DFT results

compound; system; method; remark; result
free-standing ZrO2 slab (parent phase: monoclinic P21/c, orientation: (001), cation layers: 6); 1 HCl(ads) per side per cell, cell area 27 Å²; HSE06 on r2SCAN+rVV10 geometries; not checked against measurements; "surface energy (mean of both faces, relative to the crystal and free HCl at 0 K) 0.4 J/m2; energy relative to the bulk monoclinic (P21/c) phase and free HCl at 0 K 111.2 meV per cation; energy change from the bare film (per HCl taken up, negative if favorable) -1.806 eV"
supported Ag_4 cluster on the θ-TaN(0001) surface with a complete NH layer in the next N positions; unreacted with the surface; PBEsol; "the same calculation in r2SCAN+rVV10 missed its lab check; a larger cell may hold a lower, longer shape; an idealized termination"; energy of the heaped or upright form less the flat-lying form -0.36 eV
free-standing (110) film of 16 cation layers cut from zinc blende (F-43m) GaN; indices in the a, b, c = 4.5, 4.5, 4.5 Å setting, adsorbate-free; r2SCAN+rVV10; not checked against measurements; "mean bond length in cation layer 1 (counted from the surface, mean of both faces) 1.868 Å; mean bond length in cation layer 2 (counted from the surface, mean of both faces) 1.949 Å; mean bond length in cation layer 3 (counted from the surface, mean of both faces) 1.954 Å; mean bond length in cation layer 4 (counted from the surface, mean of both faces) 1.948 Å; mean bond length in cation layer 5 (counted from the surface, mean of both faces) 1.948 Å; mean bond length in cation layer 6 (counted from the surface, mean of both faces) 1.948 Å"
Si adatom on ZrSi2(001) (C49 structure, Si/Zr termination); ideal, unreconstructed surface; RPBE; "the same calculation in r2SCAN missed its lab check on pure metals' adatoms; this ideal face wouldn't be stable in equilibrium"; "migration barrier (along [100]) 0.47 eV; migration barrier counted from the lowest metastable state on its path (along [100]) 0.15 eV"